* amorphous HfO2 with 6.7 OH/nm², reaction CH3S* + H* → MeSH at a full inhibitor layer of methanethiol (bound by MeSH + OH* → CH3S* + H2O; 3.3 per nm²), 1.19 nm² surface unit cell: ωB97M-V//r2SCAN+rVV10 (remark: r2SCAN+rVV10 missed its lab check on layers' densities and losses; one patch of a glass that a learned potential made) reaction energy (to the adsorbed products) 0.90 eV, reaction energy (to the separated products) 2.27 eV, desorption energy of the gaseous product 1.37 eV
* gas-phase dissociative ionization e⁻ + tBu-dad → (CH3)3CNCHCNC(CH3)3⁺ + H + 2 e⁻, parent molecule: 1,4-di-tert-butyl-1,4-diazabutadiene: r2SCAN-D4//ωB97X-D3(BJ) thermochemical threshold energy at 0 K 9.53 eV
* dissociative electron attachment to gas-phase PH2 yielding H⁻ and PH: CCSD(T)//ωB97X-D3(BJ) (remark: not checked against measurements) thermochemical threshold energy at 0 K 2.52 eV
* hexagonal GaN (P63mc) in which O substitutes for 1.39% of the N (dopant concentration 6.1×10²⁰ cm⁻³), host at its undoped r2SCAN lattice constants, with an ordered array of neutral impurities: r²SCAN (remark: not checked against measurements) mean linear lattice strain if the cell were freed 0.111 %, lattice strain along c if the cell were freed 0.158 %, lattice strain perpendicular to c if the cell were freed 0.088 %, linear lattice strain per dopant density 1.82 Å³, calculated change in the band gap from the dopants' lattice strain alone -0.025 eV
* an interstitial N2 molecule in amorphous In2O3, at a site beside a void where it rests at charge 0 as an N2 molecule, with N bonded to In at 2.60 Å, and N bonded to no metal, Fermi level at the conduction band minimum, against N2 gas: HSE (remark: a learned potential made the glass; not checked against measurements; without dispersion; one site in one model) formation energy (charge 0) 1.79 eV
* the gas-phase dissociative ionization e⁻ + SiH2F(NsBu2) → SiH2F + NsBu2⁺ (rearranged) + 2 e⁻: B2GP-PLYP-D3(BJ)//ωB97X-D3(BJ) (remark: not checked against measurements) thermochemical threshold energy at 0 K 8.64 eV
* wurtzite ZnO (P63mc), N on O's site next to a vacancy of O, charge 0, spin 1/2, about Cs symmetry, nucleus: O with 4 Zn at 1.97 to 1.99 Å, 3.78 Å from the atom with the most spin: HSE (remark: this charge is never the stable one) isotropic ¹⁷O hyperfine coupling a -20.5 MHz, axial ¹⁷O hyperfine coupling b (A∥ = a + 2b) -4.17 MHz, quadrupole coupling eQVzz/h of ¹⁷O -0.63 MHz, field-gradient asymmetry η 0.37, net spin on the atom (in its Voronoi cell) 0.027 electrons, net s spin on the atom (in its PAW sphere) 0.002 electrons
* the gas-phase dissociative electron attachment e⁻ + CH2FCl → CH2Cl + F⁻: B2GP-PLYP-D3(BJ)//ωB97X-D3(BJ) (remark: not checked against measurements) thermochemical threshold energy at 0 K 1.24 eV
* a-InZnO (In:Zn = 2:1), O atom (bonded to 4 In at 2.16 to 2.37 Å), sample 2, generated by quenching, no defect introduced: LAK on r2SCAN geometries (remark: such values missed their lab check; a learned potential made the glass) quadrupole coupling C_Q of ¹⁷O -2.37 MHz
* gaseous [LiI]2, name: lithium iodide dimer: binary-encounter-Bethe (BEB) theory on Hartree-Fock orbitals with an ωB97M-V threshold (remark: not checked against measurements) electron-impact ionization rate coefficient (Maxwellian electrons, kT = 2 eV) 1.1e-15 m³/s, electron-impact ionization rate coefficient (Maxwellian electrons, kT = 3 eV) 7.2e-15 m³/s, electron-impact ionization rate coefficient (Maxwellian electrons, kT = 5 eV) 3.7e-14 m³/s, electron-impact ionization rate coefficient (Maxwellian electrons, kT = 10 eV) 1.5e-13 m³/s
* clean copper (111) surface, (cyclopentadienyl)trimethoxohafnium adsorbed, lateral cell area 0.88 nm², under 10 Pa of gas: transition-state theory on r2SCAN+rVV10 log10 of the equilibrium fractional coverage by the intact molecule, ignoring reactions (250 °C) -3.9
* an adlayer of acac on Ni/Si-terminated NiSi(010) (axes b < a < c), 1.16 nm² cell, acac: acetylacetonate: rev-vdW-DF2 (remark: at best metastable in rev-vdW-DF2; a forced packing, past saturation) work function (5.2 per nm²) 3.50 eV, mean Bader charge per adsorbate (5.2 per nm²) -1.02 e